Simulation summary

[r²SCAN-L] ZrSnS2Se2 (C2/m), 2D sheet, 3L: IP = 6.31 eV
[HSE12+SOC] InAlPSb (P21/m), (001) facet, 9.7 Å thin film: theoretical bandgap energy = 0.00 eV
[PBEsol+DMFT] La3CoAl3Sn2 (P31m), Sn(Al)^0, supercell size: 27 atoms: largest persistent d-electron local moment in the paramagnet = 0.378 μB, maximum equal-time d-shell moment = 1.490 μB
[PET-OMat-S (machine-learned potential)] NbMo (Fd-3m), (110) surface, 9.0 Å film: surface energy = 2.42 J m⁻²
[DFT (r2SCAN)] Li2ZrF6 (P-31m): a = 4.951 Å, unit-cell edge length c = 4.641 Å, density ρ = 3.692 g/cm^3, average distance from each atom to its closest neighbor = 2.007 Å, minimum nearest-neighbour distance = 2.005 Å [observed: a = 4.98, c = 4.66 Å]
[DFT-PBEsol] Co2ZnSi (P4/mmm): theoretical bandgap energy = 0.00 eV
[hybrid DFT (HSE06)] Hf3Zr2N4 (C2/m) (remark: doubtful: it includes the strain energy of another functional's geometry): ΔH_f = -1.63 eV atom⁻¹
[HISS] Nb2MoGa2 (P4/mbm), (101) facet, 6.2 Å thin film: theoretical bandgap energy = 0.00 eV